{"compound": "KBa3Nb4O12", "space_group": "P4/mmm", "system": "neutral Nb interstitial, 40-atom cell", "method": "vdW-DF-cx", "average DOS within approximately ±0.4 eV of the Fermi level [states/eV per atom]": 0.303}
{"compound": "Ti3HfC3N", "space_group": "R3m, No. 160", "method": "r2SCAN", "average DOS within approximately ±0.4 eV of the Fermi level [states/eV per atom]": 0.181}
{"compound": "Pt3TeS2Se3", "space_group": "P3m1, No. 156", "system": "Se_i^0 defect, 36-atom cell", "method": "r2SCAN", "average DOS within approximately ±0.4 eV of the Fermi level [states/eV per atom]": 0.229}
{"compound": "V5Se8", "space_group": "C2/m, No. 12", "system": "Se_V^0 defect (site 1 of 3), 26-atom cell", "method": "r2SCAN", "remark": "doubtful", "average DOS within approximately ±0.4 eV of the Fermi level [states/eV per atom]": 0.365, "spin polarization near the Fermi level [%]": 79.49, "total spin magnetic moment of the cell [μ_B]": 16.5, "largest on-site spin moment [μ_B]": 1.974}
{"compound": "AlIn2N2As", "space_group": "P3m1, No. 156", "system": "Vac_In^0 defect (4-fold site), 24-atom cell", "method": "r²SCAN+SOC", "average DOS within approximately ±0.4 eV of the Fermi level [states/eV per atom]": 0.368}
{"compound": "IrFe2Ti", "space_group": "F-43m, No. 216", "method": "r2SCAN", "remark": "doubtful", "average DOS within approximately ±0.4 eV of the Fermi level [states/eV per atom]": 0.423, "spin polarization near the Fermi level [%]": -8.21, "largest on-site spin moment [μ_B]": 3.140}
{"compound": "TaSi2C3", "space_group": "Cmc21", "method": "optB86b-vdW", "average DOS within approximately ±0.4 eV of the Fermi level [states/eV per atom]": 0.263}
{"compound": "Cu2Ag", "space_group": "C2/m, No. 12", "system": "Vac_Cu^0 defect (site 2 of 3), 36-atom cell", "method": "HSE06", "average DOS within approximately ±0.4 eV of the Fermi level [states/eV per atom]": 0.239}